DFT results

Compound	Space group	Theory	Shear modulus μ [GPa]	Young's modulus (Y) [GPa]	measured
HfLiON	I4₁md	r2SCAN+rVV10	105	261	-
otavite (CdCO3)	R-3c	r²SCAN	36	97	-
Ag₃₂Sn₇RuSe₃₂ (silver tin ruthenium selenide)	Cm	r2SCAN+rVV10	10	28	-
Ca-Ag-Zn compound Ca₂AgZn₃	Cm	r2SCAN+rVV10	23	60	-
Sc-Rh-In compound Sc₄RhIn₃	P4/mmm	r²SCAN	40	104	-
Ni8ZnSi2	C2/m	r²SCAN	67	181	-
Y₂GaSe (yttrium gallium selenide)	P6₃/mmc	r2SCAN+rVV10	37	95	-
Mn-Co compound Mn₄Co₃	I4/mmm	r²SCAN	102	254	-
terbium niobate	C2/c	r²SCAN	63	167	-
Cd₄Ag₇NaSi₄Te₈Se₈	P1	r2SCAN+rVV10	13	35	-
AlB2-type zirconium diboride	-	PBEsol	243	552	shear modulus = 220 GPa (ceramic, >95% dense), Young's modulus = 500 GPa (ceramic, 298 K, hot-pressed, transverse direction, some anisotropy, pulse-echo)
Mg-Zr-Be compound MgZr₂Be₂	P4/mbm	r²SCAN	60	150	-
Y-Zr-Ir compound Y₂Zr₅Ir₃	Cmc2₁	r²SCAN	36	96	-
PbSn4Te5	R-3m	r2SCAN+rVV10	31	77	-
pyrite-type palladium diarsenide	-	r²SCAN	65	166	-
ErFe₃Ge₂ (erbium iron germanide)	P6₃/mmc	r²SCAN	58	149	-
NiAs-type chromium antimonide	-	r²SCAN	49	121	-
La-Al compound La₁₆Al₁₃	P-62m	r²SCAN	28	69	-
Cd5TeSe4	P3m1	r2SCAN+rVV10	14	38	-
SrGa₂As₂ (strontium gallium arsenide)	P6₃/mmc	r²SCAN	43	103	-
double perovskite OsZnBa₂O₆	-	r²SCAN	62	162	-
Mg3Se2S	Cc	r²SCAN	19	50	-
Bi₄TeS₅	P2₁/m	r2SCAN+rVV10	12	30	-
Sr-Mg-Ag compound SrMg₃Ag₂	P6/mmm	r2SCAN+rVV10	20	53	-
IrTe2	P-3m1	r2SCAN+D4	25	67	-
Hf-Mn-Fe compound Hf₃MnFe₈	P3m1	r²SCAN	89	225	-
La₁₂Y₁₁GaO₄₈	Cm	r²SCAN	56	147	-
Lu-Ni-Ag compound Lu₂NiAg	P4/mmm	r²SCAN	36	95	-
Zr4Ni2N	Fd-3m	r²SCAN	74	192	-
MgBa₂AsP	Cmc2₁	r²SCAN	23	57	-
AlCdSbTe	R3m	r²SCAN	22	58	-
La-Hf-Bi compound La₃HfBi₅	P6₃/mcm	r2SCAN+rVV10	33	84	-